DFT results

Task: estimate the PBEsol result for CaIr$_{2}$ in No. 227 (in the SrIr$_{2}$ lattice) (remark: without LO-TO splitting).
Answer: maximum zone-center phonon frequency (no LO-TO splitting) 218 cm⁻¹